gas-phase formation of PH₂SiHCl₂ and HCl from SiHCl₃ and PH₃ by protonolysis | CCSD(T)//ωB97X-D3(BJ) (remark: the same calculation in ωB97M-V missed its lab check on activation energies) | activation enthalpy at 298 K (from separated reactants, singlet path) 173.0 kJ/mol
HfZrO4 (space group Pc), La on Zr's site next to La on Zr's site, polar orthorhombic phase, Hf and Zr in alternate (001) planes, charge -1, spin 1/2, about C1 symmetry, nucleus: La with 8 O at 2.23 to 2.97 Å, part of the defect, 5.79 Å from the atom with the most spin | HSE06 (remark: this charge is never the stable one; the isotropic part lacks core polarization) | isotropic ¹³⁹La hyperfine coupling a -0.44 MHz | axial ¹³⁹La hyperfine coupling b (A∥ = a + 2b) 0.11 MHz
In-Zn-O in the amorphous phase (In:Zn at. ratio 1:2), O atom (bonded to 2 In and 2 Zn; to 2 In and 1 Zn without the defect; 3.03 Å from the defect) at an O vacancy (charge +2; the missing O was bonded to 2 In and 2 Zn; nearest metals Zn at 1.9 Å, In at 1.9 Å, Zn at 2.0 Å, In at 2.5 Å and Zn at 3.0 Å) | HSE06 on r2SCAN geometries (remark: such values missed their lab check; a learned potential made the glass) | quadrupole coupling C_Q of ¹⁷O -3.27 MHz
pristine (0001) facet of α-phase Al₂O₃, C atom (bonded to O and Co; C-O 1.17 Å, C-Co 1.74 Å; one of 2 alike) of intact adsorbed dicobalt hexacarbonyl tert-butylacetylene, θ = 0.73 nm⁻² | r2SCAN ΔSCF on r2SCAN+rVV10 geometries (remark: its lab check passed, but had no case like this; a bond of the surface opens; less sure, as electrons probably drifted into a level that the hole pulls down) | core-level C 1s binding energy (from the vacuum level of the adsorbate-free surface, calibrated to one measured line) 293.18 eV
diamond cubic Si (space group Fd-3m), Se on Si's site next to interstitial Cl, charge 0, spin 1/2, about Cs symmetry, nucleus: Si with 4 Si at 2.36 to 2.37 Å, 5.84 Å from the atom with the most spin, mean of 2 alike | r2SCAN on HSE06 geometries (remark: probably depends on the cell's size; sensitive to the k-mesh; the isotropic part lacks core polarization) | isotropic ²⁹Si hyperfine coupling a -20.1 MHz | axial ²⁹Si hyperfine coupling b (A∥ = a + 2b) -0.22 MHz
V_O near the a-Al₂O₃/1L-MoS₂ interface, site in the amorphous Al₂O₃ film, 2.8 Å off interface 2, CN = 3 (Al) | HISS (remark: one site in one model; one charge is only metastable; a nearby site is lower; a lower state of another sort isn't counted; includes a wider rearrangement of the stack; a lower structure may be missing; the same calculation in HSE06 missed its lab check) | transition level above valence band of monolayer MoS2 (+2/+1) 2.55 eV
single Cr atom adsorbed at an A-type, square-microfaceted step of Rh(111) | transition-state theory on r2SCAN+rVV10 with PBEsol's prefactor (remark: this method missed its lab check on barriers; the slab's magnetism may be an artefact) | rate per path of hopping along the step's foot (25 °C) 560000 s⁻¹ | rate per path of hopping along the step's foot (100 °C) 1.4e+07 s⁻¹ | rate per path of hopping along the step's foot (250 °C) 5.7e+08 s⁻¹ | rate per path of hopping along the step's foot (400 °C) 4.4e+09 s⁻¹
a Si vacancy near the interface of Si2N2O on Si(001), 5.2 Å into the Si from interface 1, at a site bonded to 4 Si | HSE06 (remark: one site in one model; one charge is only metastable; this method missed its lab check) | transition level above valence band of Si (+2/0) -0.19 eV | transition level below conduction band of Si (+2/0) 1.31 eV | transition level above valence band of amorphous Si2N2O (+2/0) 1.30 eV | transition level below conduction band of amorphous Si2N2O (+2/0) 3.71 eV
In-Ga-O in the amorphous phase (In:Ga at. ratio 1:1), O atom (bonded to 2 In and 1 Ga; 3.05 Å from the defect) at an O vacancy (charge 0; the missing O was bonded to 1 In and 2 Ga; nearest metals Ga at 1.5 Å, In at 1.6 Å, Ga at 2.6 Å, Ga at 3.3 Å and In at 3.4 Å) | r2SCAN (remark: such values missed their lab check; a learned potential made the glass) | quadrupole coupling C_Q of ¹⁷O 4.90 MHz | field-gradient asymmetry η 0.14
IrSi (iridium monosilicide) (space group Pnma), iridium-site rhenium, chemical potentials bounded by the elemental phases or spontaneous vacancy formation, competing compounds not considered | r2SCAN (remark: not checked against measurements) | solution energy (Ir-rich, Re from bulk Re) 1.46 eV | solution energy (Si-rich, Re from bulk Re) 0.00 eV
RuAl deposition by thermal ALD with successive exposures of aluminum-terminated RuAl(100) to Ru₃(CO)₁₂, Al(N(CH₃)₂)3 and H₂, doses: 10 Pa for 2 s then 100 Pa for 10 s then 100 Pa for 10 s, with 5 s purges | a mean-field microkinetic model on RPBE//rev-vdW-DF2 (worse than guessing on published processes) (remark: this model missed its lab check; growth from the precursor alone may be false; the model has no sink for the precursor's carbon, so any that stays limits growth; no growth of RuAl, with solid Al2O3 favoured; that may be false, as this functional puts deposition too far uphill; the co-reactant alone keeps depositing its own metal) | net Al growth per cycle (400 °C) 0.00 atoms/nm² | net Ru growth per cycle (400 °C) 0.00 atoms/nm²
polar orthorhombic (Pca21) ZrO2 with Ca on 6.25% of the cation sites and Mo on 6.25% of the cation sites, stress-free, one quasi-random Zr28Ca2Mo2O64 cell | r2SCAN+rVV10 | effective coordination number of O 3.2 | mean bond length of O 2.124 Å